r2SCAN-D4/SMD//B3LYP-D4 run on P-O acid hydrolysis of PH(O)(OCH2CH3)-OCH2CH3 by H3O⁺(aq), 3 additional explicit water molecules, 1 M etchant, associative mechanism (remark: this method missed its lab check; probably too high, as the hydronium must stay beside the bond) finished: G(TS1) − ΣG(isolated reactants) at 25 °C (P–O bond formation and 2 H transfers) = 117.0 kJ mol⁻¹, ΔG of the product complex vs. separated reactants (25 °C) = 13.4 kJ mol⁻¹
PBEsol + Boltzmann transport run on Co2MoB4 (Immm, #71) (remark: the same calculation in r2SCAN missed its lab check) finished: ρph along the a axis at 295 K = 9.99 μΩ·cm, ρb(295 K), phonon-limited = 8.55 μΩ·cm, ρph along the c axis at 295 K = 13.9 μΩ·cm, phonon-limited electrical resistivity at 295 K, averaged over directions = 10.4 μΩ·cm
DFT-HSE06 run on O_i near the SiO2/Si(001) interface, biaxially stretched by 1.5%, a-SiO2, 5.1 Å from interface 2, bonding 1 O + 1 Si (charge 0) / 2 Si (charge -2) (remark: one site in one model) finished: net spin moment of the cell at charge 0 = 0.00 μ_B, shortest bond length of the O atom, to O, charge state 0 = 1.445 Å, Q(O) from IAO analysis, charge state 0 = -0.49 e
ωB97M-V/SMD//B3LYP-D4 run on aqueous H2O2 with HCl oxidizing the Ge-Ge bond of the germanium model cluster Ge(GeH3)2(OH)-GeH3, concerted oxidation pathway, 3 extra explicit waters, 1 mol L⁻¹ pre-associated etchant (remark: this method missed its lab check; the change with temperature is unreliable; ωB97M-V's barriers for Ge and SiGe are far above those from measured etch rates) finished: Gibbs free energy barrier at 80 °C (largest rise from the reactants or any preceding minimum) = 139.0 kJ mol⁻¹, per-bond log10 TST rate (rate in s⁻¹) for 1 M preassociated etchant at T = 80 °C = -7.7
HSE06 on r2SCAN geometries run on amorphous In-Ga mixed oxide with a molar In-to-Ga ratio of 2:1, O atom (bonded to 3 In at 2.06 to 2.28 Å), quenched, defect-free, sample ID 3 (remark: such values missed their lab check; a learned potential made the glass) finished: nuclear quadrupole coupling constant C_Q of ¹⁷O = 6.68 MHz
r2SCAN+rVV10//rev-vdW-DF2 run on reaction Ni(iPr-dad)2* → Ni(iPr-dad)* + iPr-dad* on Ni/Si-terminated NiSi(111) precovered with 2.6 H per nm², 1.54 nm² cell, iPr-dad: 1,4-diisopropyl-1,4-diazabutadiene (remark: the same calculation in rev-vdW-DF2 missed its lab check on clean surfaces' barriers; the layer rearranges into a higher form than its reference, and a lower one may exist; DFT didn't follow the whole path; the saddle is mainly another motion than the bond's breaking) finished: forward barrier Ea,fwd, referenced to the adsorbed reactant = 0.85 eV
PBEsol at r2SCAN's lattice run on zinc-blende ZnS (F-43m, #216), V_S-H_i complex, charge -1, C2v symmetry, local vibrational mode: the 2nd highest of 3, a bend or wag of H across its bonds to Zn and Zn (remark: the cell may be too small) finished: vibrational wavenumber in the harmonic approximation using a cell with 64 sites and a single k point = 620 1/cm
DD-PBE0 on HSE06 geometries run on wurtzite ZnO, Cu_Zn-Li_i complex, charge +1, spin 1/2, about C1 symmetry, nucleus: O with 1 Cu at 1.89 Å and 3 Zn at 1.98 to 2.04 Å, 1.89 Å from the atom with the most spin finished: isotropic hyperfine parameter a for ¹⁷O = -23.5 MHz, ¹⁷O anisotropic HFCC A_aniso (A∥ = A_iso + 2A_aniso) = -13.7 MHz, eQV_zz/h at the ¹⁷O nucleus = -1.51 MHz, integrated spin magnetization in the atom's Voronoi volume = 0.077 electrons
rev-vdW-DF2//r2SCAN+rVV10 run on Si(110), with one H on each top Si atom, etch step (*Si)(*SiH)SiI2 + I(g) → (*Si)SiI3 + *SiH• (I• breaking the Si-Si chain bond; once the site has reacted with 1 HI), 1.25 nm² cell (remark: not checked against measurements; other bonds change too; without the halogen atom's spin-orbit coupling) finished: ΔE from the separated reactants to the product = -1.75 eV
HSE06 ΔSCF run on Hf0.5Zr0.5O2/SiO2 bilayer on (001) silicon, Si atom (bonded to 4 O at 1.60 to 1.68 Å; 2.2 Å from the defect's centre; 1.0 Å into the amorphous SiO2 from the SiO2/Hf0.5Zr0.5O2 interface nearest the channel's lower face) at interstitial H (charge +1; 1.0 Å into the amorphous Hf0.5Zr0.5O2 from the SiO2/Hf0.5Zr0.5O2 interface nearest the channel's lower face) in a stack (remark: atoms' shifts narrowly missed their lab check; one small model of the interface; the frozen core made Si's shifts 12% too large in test molecules; includes this model's interface dipole) finished: Si 2p core-level binding-energy shift ΔEB from the average peak position inside the pristine silicon = 4.99 eV
DFT-r2SCAN run on amorphous Ga-Zn mixed oxide with a molar Ga-to-Zn ratio of 1:1, O atom (bonded to 2 Ga and 1 Zn; 3.72 Å from the defect) at an O vacancy (charge +2; the missing O was bonded to 1 Ga and 2 Zn; nearest metals Zn at 2.5 Å, Zn at 2.5 Å, Ga at 2.8 Å, Ga at 3.1 Å and Ga at 3.4 Å) (remark: such values missed their lab check; a learned potential made the glass; includes a lasting rearrangement of the glass) finished: nuclear quadrupole coupling constant C_Q of ¹⁷O = 5.49 MHz, quadrupolar asymmetry = 0.45
DFT-r2SCAN run on O vacancy plus H close to the interface between Al2O3 and the (0001) face of Al0.25Ga0.75N, amorphous Al2O3 on Al0.25Ga0.75N(0001) (Ga face), interface no. 1, 0.8 Å from the interface into the Al2O3 (remark: one site in one model; a nearby site is lower; a lower state of another sort isn't counted; a lower structure may be missing; the passivant doesn't stay bonded at the defect; not checked against measurements) finished: Eb (>0 bound) vs. interstitial H at 4.8 Å in a-Al2O3, EF = E_VBM(Al0.25Ga0.75N) = -1.25 eV
PBEsol on HSE06 geometries run on rutile SnO2 (P42/mnm, #136), S_O center, charge +1, spin 1/2, about C2v symmetry, nucleus: Sn with 5 O at 1.96 to 2.10 Å and 1 S at 2.40 Å, 2.4 Å from the atom with the most spin, mean of 2 alike (remark: this charge is never the stable one; the isotropic part lacks core polarization) finished: ¹¹⁹Sn isotropic hyperfine parameter = 123 MHz, axial component b of the tin-119 hyperfine tensor (A∥ = A_iso + 2b) = 3.40 MHz
PBEsol on r2SCAN geometries run on AlIr (Pm-3m, #221), Ru diffusing by the vacancy mechanism, starting from an Ru_Al–V_Al pair, whose minimum-energy arrangement puts Ru on the Ir sublattice (remark: not checked against measurements; the host rearranges differently round the pair and the lone vacancy) finished: vacancy–solute binding energy, positive for attraction = 0.10 eV
DFT-r2SCAN run on low-density non-crystalline InGaZnO4 (mass density 4.75 g/cm³), O atom (bonded to 2 In and 1 Zn; 3.63 Å from the defect) at interstitial H (charge +1; as a hydroxyl; nearest metals Ga at 2.4 Å, Zn at 2.6 Å, In at 2.7 Å, Ga at 3.2 Å and Zn at 3.3 Å) (remark: such values missed their lab check; a learned potential made the glass; includes a lasting rearrangement of the glass) finished: nuclear quadrupole coupling constant C_Q of ¹⁷O = 2.80 MHz, quadrupolar asymmetry = 0.59
optB86b-vdW run on antiparallel AbC AccA stacking of a GaSe-prototype InS layer on a SnSe2 layer, bottom-up stacking notation, uppercase anions, strained into a commensurate 1×1 cell (remark: not checked against measurements) finished: electrostatic potential offset between vacuum plateaus (top minus bottom) = 12.3 mV, rigid-layer shear mode frequency = 14.5 1/cm, layer-breathing phonon frequency with the layers treated as rigid = 27.0 1/cm